Formula, Symmetry, System, Theory, Net magnetic moment [μB/atom]
Al2AgCo, P4/mmm, "ε = +2% along [001], all other strain components zero", GGA-PBEsol, 0.12